Simulation summary

Compound & Space group & System & Method & Remark & Result \\
\hline
CoAl & Pm$\bar{3}$m, No. 221 & under (110)[1$\bar{1}$1] shear, all other stress components relaxed & RPBE & - & Cauchy shear stress at 1.4% shear strain 1.20 GPa; Cauchy shear stress at 3.5% shear strain 2.89 GPa; Cauchy shear stress at 7% shear strain 5.35 GPa; Cauchy shear stress at 10.5% shear strain 7.53 GPa; Cauchy shear stress at 14% shear strain 9.39 GPa; Cauchy shear stress at 17.5% shear strain 10.7 GPa \\
PtAl$_2$ & Fm$\bar{3}$m, No. 225 & fluorite phase, (111)[$\bar{1}$$\bar{1}$2] shear deformation with the remaining strain components free to relax & r2SCAN & past the first instability in r2SCAN & Cauchy shear stress at 10.5% shear strain 2.65 GPa; Cauchy shear stress at 11.8% shear strain 2.75 GPa; Cauchy shear stress at 12.9% shear strain 2.71 GPa; Cauchy shear stress at 14% shear strain 2.58 GPa; Cauchy shear stress at 17.5% shear strain 1.54 GPa \\
ZrN & Fm$\bar{3}$m, No. 225 & under (110)[001] shear, all other stress components relaxed & r2SCAN & - & Cauchy shear stress at 1.4% shear strain 1.77 GPa; Cauchy shear stress at 3.5% shear strain 4.45 GPa; Cauchy shear stress at 7% shear strain 9.07 GPa; Cauchy shear stress at 10.5% shear strain 14.1 GPa; Cauchy shear stress at 14% shear strain 19.3 GPa; Cauchy shear stress at 17.5% shear strain 24.4 GPa \\
Pt2Si & I4/mmm & in shear on (011) along [100], other stresses relaxed & RPBE & - & Cauchy shear stress at 1.4% shear strain 1.32 GPa; Cauchy shear stress at 3.5% shear strain 3.31 GPa; Cauchy shear stress at 5.2% shear strain 4.99 GPa; Cauchy shear stress at 6.1% shear strain 5.81 GPa; Cauchy shear stress at 7% shear strain 6.60 GPa; Cauchy shear stress at 7.9% shear strain 7.28 GPa \\
WC & P$\bar{6}$m2, No. 187 & WC-type, (0001)[1$\bar{1}$00] shear under a constant hydrostatic pressure of 8 GPa, other stress components relaxed, stress and strain relative to the hydrostatic state & PBEsol & - & Cauchy shear stress at 1.4% shear strain 4.75 GPa; Cauchy shear stress at 3.5% shear strain 11.8 GPa; Cauchy shear stress at 7% shear strain 22.9 GPa; Cauchy shear stress at 10.5% shear strain 32.6 GPa; Cauchy shear stress at 14% shear strain 38.6 GPa; Cauchy shear stress at 15.8% shear strain 39.6 GPa \\
Be & P6$_3$/mmc, No. 194 & under (0001)[2$\bar{1}$$\bar{1}$0] shear, all other stress components relaxed & r2SCAN & - & Cauchy shear stress at 17.5% shear strain 20.1 GPa; Cauchy shear stress at 19.2% shear strain 19.4 GPa; Cauchy shear stress at 21% shear strain 18.0 GPa \\
WSe$_2$ & P6$_3$/mmc, No. 194 & 2H polytype, pure shear stress on the (0001) plane in the [2$\bar{1}$$\bar{1}$0] direction & r²SCAN+rVV10 & - & Cauchy shear stress at 8.8% shear strain 0.65 GPa; Cauchy shear stress at 10.5% shear strain 0.56 GPa \\
Ge & Fd$\bar{3}$m, No. 227 & ordered alloy with Ti substituting for 1 of 16 Ge atoms, neutral Ge$_{15}$Ti supercell, space group F$\bar{4}$3m, (111)[11$\bar{2}$] shear, all other stress components relaxed & PBEsol & the structure may change to another form before the highest stress & Cauchy shear stress at 13.1% shear strain 2.58 GPa; Cauchy shear stress at 14% shear strain 2.61 GPa; Cauchy shear stress at 17.5% shear strain 2.92 GPa; Cauchy shear stress at 21% shear strain 3.17 GPa; Cauchy shear stress at 24.5% shear strain 3.31 GPa; Cauchy shear stress at 28% shear strain 3.36 GPa \\
TiB$_2$ & P6/mmm, No. 191 & AlB$_2$ structure, sheared on the (0001) plane in the [1$\bar{1}$00] direction, all other stresses zero & RPBE & - & Cauchy shear stress at 1.4% shear strain 3.45 GPa; Cauchy shear stress at 3.5% shear strain 8.55 GPa; Cauchy shear stress at 7% shear strain 16.7 GPa; Cauchy shear stress at 10.5% shear strain 24.1 GPa; Cauchy shear stress at 14% shear strain 30.3 GPa; Cauchy shear stress at 17.5% shear strain 35.4 GPa \\
HfS2 & P-3m1 & 1T polytype, in shear on (0001) along [1-100], other stresses relaxed & rev-vdW-DF2 & the indices depend on the axes' setting, which may be turned 180° about c from the usual one & Cauchy shear stress at 1.4% shear strain 0.14 GPa; Cauchy shear stress at 3.5% shear strain 0.30 GPa; Cauchy shear stress at 7% shear strain 0.46 GPa; Cauchy shear stress at 8.8% shear strain 0.48 GPa; Cauchy shear stress at 10.5% shear strain 0.48 GPa; Cauchy shear stress at 14% shear strain 0.39 GPa \\
Ni$_2$Al$_3$ & P$\bar{3}$m1, No. 164 & D5₁₃ lattice, sheared in [$\bar{1}$2$\bar{1}$0] on (0001) with the cell free to relax all other stresses & r2SCAN & the indices depend on the axes' setting, which may be turned 180° about c from the usual one & Cauchy shear stress at 19.2% shear strain 15.6 GPa; Cauchy shear stress at 20.1% shear strain 15.5 GPa; Cauchy shear stress at 21% shear strain 14.5 GPa \\
MoSi$_2$ & P6$_2$22, No. 180 & C40 structure, (0001)[$\bar{1}$2$\bar{1}$0] shear, all other stress components relaxed & r2SCAN & treated as a metal, though r2SCAN gives it a small gap & Cauchy shear stress at 24.5% shear strain 0.46 GPa \\